Computed values

Ti substituting for Mo at the coincidence interface of tetragonal MoSi2(110) with Ti-terminated TiN(111), solute replacing Mo, d = 3.5 Å from the interface plane, solute density 1/0.71 nm⁻², coincidence cell 4:9, twist 0.1°, ε(TiN) = 0.9%, 0.6%
functional: DFT-r2SCAN
remark: not checked against measurements; an idealized interface, with no sites tried inside the TiN; may not be fully relaxed
impurity segregation energy with respect to a substitutional lattice site in bulk MoSi₂ (negative if bound): -0.07 eV